Calculated properties

Crystal  Symmetry  Functional  Remark  Result
ZnPt2Fe  P4/mmm, No. 123  DFT-r2SCAN  -  second-order elastic constant C12 111.6 GPa; second-order elastic constant C13 166.4 GPa; second-order elastic constant C33 266.4 GPa; second-order elastic constant C44 97.08 GPa; largest local magnetic moment (spin contribution) 3.366 μB; Poisson's ratio (Voigt–Reuss–Hill average) 0.325
AlNiRuMn  F-43m, No. 216  DFT-PBEsol  -  second-order elastic constant C12 163.9 GPa; second-order elastic constant C44 134.5 GPa; largest local magnetic moment (spin contribution) 3.108 μB; Poisson's ratio (Voigt–Reuss–Hill average) 0.293; longitudinal sound velocity vl (polycrystalline) 6.445 km/s; polycrystalline shear wave velocity 3.485 km/s
CoPtCu2  P4mm  DFT-PBEsol  -  second-order elastic constant C12 122.8 GPa; second-order elastic constant C13 176.3 GPa; second-order elastic constant C33 224.1 GPa; second-order elastic constant C44 126.5 GPa; largest local magnetic moment (spin contribution) 1.718 μB; Poisson's ratio (Voigt–Reuss–Hill average) 0.318
ZnCoY2  P4/mmm, No. 123  DFT-PBEsol  -  second-order elastic constant C12 42.45 GPa; second-order elastic constant C13 54.96 GPa; second-order elastic constant C33 112.7 GPa; second-order elastic constant C44 34.22 GPa; largest local magnetic moment (spin contribution) 0.720 μB; Poisson's ratio (Voigt–Reuss–Hill average) 0.293
PtCoIr2  P4mm, No. 99  DFT-PBEsol  -  second-order elastic constant C12 143.2 GPa; second-order elastic constant C13 214.2 GPa; second-order elastic constant C33 447.1 GPa; second-order elastic constant C44 195.3 GPa; largest local magnetic moment (spin contribution) 1.457 μB; Poisson's ratio (Voigt–Reuss–Hill average) 0.263
Co3Rh  Pm-3m, No. 221  DFT-PBEsol  -  second-order elastic constant C12 184.2 GPa; second-order elastic constant C44 163.4 GPa; largest local magnetic moment (spin contribution) 1.678 μB; Poisson's ratio (Voigt–Reuss–Hill average) 0.288; longitudinal sound velocity vl (polycrystalline) 6.055 km/s; polycrystalline shear wave velocity 3.303 km/s
AlPtFeHf  F-43m, No. 216  DFT-PBEsol  -  second-order elastic constant C12 165.1 GPa; second-order elastic constant C44 85.18 GPa; largest local magnetic moment (spin contribution) 1.091 μB; Poisson's ratio (Voigt–Reuss–Hill average) 0.351; longitudinal sound velocity vl (polycrystalline) 4.663 km/s; polycrystalline shear wave velocity 2.233 km/s
FeKAs  P4/nmm, No. 129  DFT-PBEsol  -  second-order elastic constant C12 0.09 GPa; second-order elastic constant C13 11.62 GPa; second-order elastic constant C33 13.04 GPa; second-order elastic constant C44 2.70 GPa; Poisson's ratio (Voigt–Reuss–Hill average) 0.254
InFeZr2  P4/mmm, No. 123  DFT-r2SCAN  doubtful: it relaxed to a cell whose proportions differ from the given one's by over 8%  second-order elastic constant C12 63.35 GPa; second-order elastic constant C13 93.33 GPa; second-order elastic constant C33 142.2 GPa; second-order elastic constant C44 26.79 GPa; largest local magnetic moment (spin contribution) 2.075 μB; Poisson's ratio (Voigt–Reuss–Hill average) 0.360
IrMnMoSi  F-43m, No. 216  DFT-PBEsol  -  second-order elastic constant C12 204.9 GPa; second-order elastic constant C44 130.2 GPa; largest local magnetic moment (spin contribution) 2.523 μB; Poisson's ratio (Voigt–Reuss–Hill average) 0.313; longitudinal sound velocity vl (polycrystalline) 5.976 km/s; polycrystalline shear wave velocity 3.117 km/s
MgNiN  P4/mmm  DFT-r2SCAN  -  second-order elastic constant C12 74.21 GPa; second-order elastic constant C13 64.83 GPa; second-order elastic constant C33 545.5 GPa; second-order elastic constant C44 51.98 GPa; largest local magnetic moment (spin contribution) 0.639 μB; Poisson's ratio (Voigt–Reuss–Hill average) 0.271
Np2NSb  R-3m, No. 166  DFT-PBEsol  -  second-order elastic constant C12 71.01 GPa; second-order elastic constant C13 93.90 GPa; second-order elastic constant C33 178.7 GPa; second-order elastic constant C44 44.60 GPa; largest local magnetic moment (spin contribution) 2.882 μB; Poisson's ratio (Voigt–Reuss–Hill average) 0.406